crystal; symmetry; case; theory; remark; result
aqueous cleavage of the Si-O bond of Si(CH3)3-OSi(OH)3 (a cluster model of a silylated oxide or low-k film) by H3PO4 with H3O⁺; -; 3 additional explicit water molecules, 1 M preassociated etchant, direct pathway without adduct formation; ωB97M-V/SMD//B3LYP-D4; "this method missed its lab check; the change with temperature is unreliable"; "Gibbs energy of activation at 80 °C taken as the largest increase from the reactants or any preceding minimum 103.3 kJ/mol; log₁₀(k_TST/s⁻¹) per bond (80 °C, [preassociated etchant] = 1 M) -2.4; Gibbs energy of activation at 160 °C taken as the largest increase from the reactants or any preceding minimum 119.0 kJ/mol; log₁₀(k_TST/s⁻¹) per bond (160 °C, [preassociated etchant] = 1 M) -1.4"
H atom transfer from adsorbed CH3CH2CH2CH to the Si-terminated C54-TiSi2(111) surface, leaving CH3CH2CH2C*; -; -; optB88-vdW//rev-vdW-DF2; the same calculation in rev-vdW-DF2 missed its lab check; reaction barrier measured from the adsorbed reactant 0.61 eV
amorphous HfO2 with 6.7 OH/nm²; -; "reaction O-H* + Ru(EtCp)2 → O-Ru(EtCp)* + EtCpH (Ru(EtCp)2 = bis(ethylcyclopentadienyl)ruthenium) at a full inhibitor layer of ethanol (bound by EtOH + OH* → C2H5O* + H2O; 5.9 per nm²), less one molecule per cell,, supercell area 1.19 nm², p_gas = 10 Pa"; transition-state theory on rev-vdW-DF2//r2SCAN+rVV10; "not checked against measurements; one patch of a glass that a learned potential made; with estimated vibrations"; "activation energy from the local Arrhenius slope for gaseous product desorption at 250 °C 0.60 eV; base-10 logarithm of the product desorption rate constant in s⁻¹ at 250 °C 13.0"
gas-phase dissociative ionization e⁻ + tmeda → (CH3)2NCH2CH2N(CH2)CH3 + H⁺ + 2 e⁻; -; parent molecule: tetramethylethylenediamine; r2SCAN-D4//ωB97X-D3(BJ); -; thermochemical threshold at 0 K 17.28 eV
an adlayer of atomic I on Al-terminated Al3Ta(110); -; 1.4 nm² cell; r2SCAN+rVV10//rev-vdW-DF2; "not checked against measurements; at best metastable in rev-vdW-DF2"; integral formation energy per adsorbate at 7.2 nm⁻², referred to gaseous I2 -1.40 eV
transition state of the gas-phase ligand exchange Ir(C2H4)2Cp + AlCl3 → Ir(C2H4)2Cl + AlCpCl2; -; step 1 of 2 on the singlet surface; ωB97X-D3(BJ); -; "d(Al–C) for the bond formed by the reaction 2.02 Å; aluminum-carbon bond order from Mayer analysis for the bond that the reaction forms 0.76"
polar o-ZrO2 with 6.25% of the cations replaced by Ba and 3.12% of the O sites left vacant as compensation; -; (111) film, -2% biaxial strain, Zr30Ba2O62 SQS cell, single domain, axis 1 = long axis, axis 3 ∥ P (fluorite reference); PBEsol; not checked against measurements; "second-order elastic constant C11 353 GPa; second-order elastic constant C22 299 GPa; second-order elastic constant C33 301 GPa; second-order elastic constant C23 92 GPa; second-order elastic constant C13 115 GPa; second-order elastic constant C12 142 GPa"
an O vacancy holding one H in amorphous InGaZnO4 of low density (5.53 g/cm³); -; charge +1, with H bonded to In at 1.91 Å, In at 1.96 Å, and 2.85 Å from the nearest O; r2SCAN; "a learned potential made the glass; this method's wavenumbers just missed their lab check"; "harmonic ν_max of H 1364 cm⁻¹; Bader charge of H -0.44 e"
Si(100)-(2×1) with the dangling bond of every dimer atom saturated by one H; -; "Si atom (in Cl5Si2; bonded to 2 Cl and Si, and to Si of the surface) of the adsorbed product of the step Si-H* + Si2Cl6 → Si-Si(SiCl3)Cl2* + HCl (SiCl3 = trichlorosilyl), coverage = 0.85/nm2"; r2SCAN ΔSCF on r2SCAN+rVV10 geometries; "its lab check passed, but had no case like this; the product may have lower forms"; "Si 2p3/2 core-electron binding energy (CEBE) from the adsorbate-free substrate's vacuum level on a scale anchored to one measured line 106.29 eV; Si 2p3/2 relative binding energy (substrate line set to zero) 2.44 eV; Si 2p3/2 XPS shift due to initial-state effects, measured from the substrate's own peak 1.70 eV; relaxation contribution to the Si 2p3/2 chemical shift with respect to the substrate peak 0.74 eV"
SiO* on Al-terminated θ-CuAl2(001); -; -; detailed balance with unit sticking on RPBE//rev-vdW-DF2; the same calculation in rev-vdW-DF2 missed its lab check on binding energies; "log10 k_des (s⁻¹) at 200 °C -5.8; log10 k_des (s⁻¹) at 300 °C -1.9; log10 k_des (s⁻¹) at 400 °C 0.8"
the gas-phase oxidative addition Ir(MeCp) + NH3 → IrH(MeCp)(NH2); -; -; PW6B95-D3(BJ)//ωB97X-D3(BJ); "the same calculation in ωB97M-V missed its lab check on activation energies; strong spin-orbit coupling is left out"; Δ‡H at 298 K (triplet PES, referenced to separated reactants) -68.8 kJ/mol
bare Rh(111); -; "C atom (bonded to O and 2 C, and to Rh of the surface; C-O 1.36 Å, C-C 1.47 to 1.51 Å, C-surface Rh 2.16 Å) of intact adsorbed acetylacetone (enol), coverage 1.01 per nm²"; PBEsol ΔSCF on r2SCAN+rVV10 geometries; its lab check passed, but had no case like this; C 1s BE (vs. E_F, one-point calibration to experiment) 285.31 eV
copper; Fm-3m; halfway point of 1/6[11-2] slip on the (111) plane, using a short periodic cell; r2SCAN; rough; normal displacement across the fault (positive for expansion) 0.06 Å
gaseous Al(tBu)2; -; name: bis(tert-butyl)aluminium; ωB97M-V//ωB97X-D3(BJ); -; "E(cation, optimized) − E(cation, neutral geometry) -0.68 eV; anion relaxation energy (E_relaxed − E_neutral geometry) -0.29 eV"
gallium phosphide; -; Mg interstitial (Mg(i)); r2SCAN with HSE06 band edges; "a lower state may be missing; such peaks were too low in GaN"; PL peak position for radiative hole capture by the 0 charge state 0.72 eV
As-doped 4H-SiC (P6₃mc, 1.0×10²¹ cm⁻³, 2.08% of C sites substituted); -; periodic neutral impurity centers of 3m symmetry, hexagonal site with a first shell of 4 Si, pristine r2SCAN lattice vectors, non-SOC calculation; TASK on r2SCAN geometries; "the same calculation in HSE06 missed its lab check; another form is close in energy, and other methods may prefer it"; "m*_opt (electrons) 0.424 m0; intraband plasma frequency 1.81 eV"
F/W(110) at a coverage of 4.7 atoms/nm²; -; recoil ejection of F from the surface, individual trajectory of fluorine recoiling perpendicularly outward from the very top of the slab, initial kinetic energy 5.708 eV, 2 F–W bonds to the surface, 0 K, 0.85 nm² cell; r2SCAN molecular dynamics; may be off, as the trajectory didn't conserve energy well; "net upward shift of the fluorine atom 7.31 fs into the trajectory 0.54 Å; net upward shift of the fluorine atom 15.82 fs into the trajectory 1.07 Å; net upward shift of the fluorine atom 24.42 fs into the trajectory 1.51 Å; net upward shift of the fluorine atom 37.1 fs into the trajectory 2.04 Å; net upward shift of the fluorine atom 52.54 fs into the trajectory 2.57 Å; net upward shift of the fluorine atom 67.38 fs into the trajectory 3.01 Å"
amorphous SiO2 with 4.1 F per nm²; -; "etch step (*O)SiF3 + CH3F(g) → *OCH3 + SiF4(g) (CH3F breaking the last Si-O back bond; once the site has reacted with 1 HF), at the Si that starts bonded to F at 1.56, F at 1.57, F at 1.57 and O at 1.61 Å, whose 1.61 Å bond breaks, 1.45 nm² cell"; rev-vdW-DF2//r2SCAN+rVV10; "r2SCAN+rVV10 missed its lab check on barriers; one patch of a glass that a learned potential made; one site of one small amorphous model; the surface is metastable, as it has a lower form"; "reaction barrier measured from the adsorbed initial state 2.15 eV; energy of the transition state with respect to the infinitely separated reactants 2.02 eV; reverse barrier from the adsorbed products 2.43 eV; effective activation energy E_a,eff (largest rise from any state to any subsequent state, desorption included) 2.15 eV"
cubic boron arsenide; -; O dopant on an As site (O(As)), charge state -1, 2 unpaired electrons, off-center O; r2SCAN; -; "on-site spring constant k_min of oxygen in the most compliant direction 5.3 eV/Å²; on-site force constant of O along the intermediate principal axis 10.9 eV/Å²; on-site force constant of O along the stiffest direction 38.3 eV/Å²"
a free-standing (010) film of 7 cation layers cut from polar orthorhombic (Pca21) Hf0.5Zr0.5O2; -; polar axis c, Hf and Zr in alternate planes, bare; HSE06 on r2SCAN+rVV10 geometries; not checked against measurements; "surface energy σ (mean of both faces) 1.89 J/m²; total energy relative to the bulk m-phase (P21/c) 514.3 meV per cation; energy of the parent bulk crystal relative to the bulk monoclinic (P21/c) phase 66.5 meV per cation; size of the vacuum-level shift from one face to the other 0.07 eV"
Si (Fd-3m) with Sb on 1.85% of the Si sites (9.2×10²⁰ cm⁻³); -; periodic array of neutral dopants, at the undoped r2SCAN lattice, no spin-orbit coupling; LAK on r2SCAN geometries; not checked against measurements; free electrons per dopant 1
amorphous In-Zn-O with In:Zn = 1:3; -; "Zn atom (neighbours O at 1.90, 1.95, 2.03 and 2.14 Å; H at 2.02 Å; nearest metal Zn at 2.83 Å; 2.02 Å from the defect) at interstitial H (charge 0; as H on metal; nearest metals Zn at 1.7 Å, Zn at 2.0 Å, Zn at 2.0 Å, Zn at 2.7 Å and Zn at 3.1 Å)"; HSE06 on r2SCAN geometries; "a learned potential made the glass; the structure isn't a minimum in HSE06; this form is never the stable one in HSE06"; "site-projected s spin magnetisation (PAW sphere) -0.005 electrons; on-site p spin magnetisation within the PAW radius -0.005 electrons; atomic d spin population ρ_d within the PAW radius 0.015 electrons"
the transition state of the gas-phase silylation CuCl + SiH2Cl2 → Cu(SiHCl2) + HCl; -; singlet path; ωB97X-D3(BJ); -; "H···Cl separation in the nascent bond 1.88 Å; H–Cl Mayer bond order (forming bond) 0.24"
interstitial H in amorphous In-Ga-Zn oxide (In:Ga:Zn = 1:3:6); -; charge 0, with H bonded to Ga at 1.78 Å, and 2.40 Å from the nearest O; r2SCAN; a learned potential made the glass; Bader charge of H -0.16 e